compound  space group  case  theory  remark  result
Tl3AsS4  I-43m  -  DFT (r2SCAN)  -  r2SCAN-calculated ε_inf 6.73
GaBeBO4  I-4  -  Boltzmann equation in r2SCAN  -  off-diagonal share of the lattice thermal conductivity at 300 K from r2SCAN Boltzmann transport 0.24 %; lattice thermal conductivity anisotropy ratio κ_max/κ_min at 300 K (BTE, r2SCAN) 1.28; worst-direction phonon thermal conductivity kph at 300 K (Boltzmann transport, r2SCAN) 57.07 W/m·K; mean phonon Γ/ω at 300 K (r2SCAN BTE) 0.51 %; average lattice thermal conductivity at 300 K from the Boltzmann transport equation with r2SCAN 62.32 W/m·K
ReBe3  Pm-3m  (111) surface  DFT (PBEsol)  -  surface formation energy 2.26 J m⁻²
TiC2  C2/c  -  DFT (r2SCAN)  -  ΔEf 0.04 eV atom⁻¹
TiMgBi2O6  P2_1/c  -  hybrid DFT (HSE06)  -  calculated Eg 3.41 eV
BeGa2O4  R-3  (0001) surface  DFT (r2SCAN)  -  surface formation energy 1.33 J m⁻²
KIn3Se3  Pnnm  -  r2SCAN with independent particles and HSE06's gap, where absorption reaches 1 per μm  by direct transitions alone, 0.07 eV above the indirect gap  E(α = 1 μm⁻¹) 1.51 eV
PdMgCa7  F-43m  -  DFT (r2SCAN)  -  hyperbolic bandwidth 0.00 eV; C* value in CIELAB colour space 6; lightness index L* 88; a* (redness/greenness) 0.00; b* value 6; smallest principal value of ħω_p 3.28 eV